Calculated properties

Formula, Symmetry, System, Functional, Remark, Result
gas-phase reaction GeCl3(NMe2) → GeCl3 + NMe2, -, -, CCSD(T)//PBE0-D3(BJ), not checked against measurements, bond dissociation energy at 298 K (as an enthalpy) 316.3 kJ mol⁻¹
hafnium nitride, Fm-3m, "randomly distributed substitutional Al on Hf sites, 5.8 defects per 100 lattice sites, i.e. 12% of the Hf sublattice", DFT (PBEsol), -, ρ 13.2 g cm⁻³; volume dilatation referred to a perfect lattice of as many sites (uncertain by no less than 0.5 percentage points) -2.4 %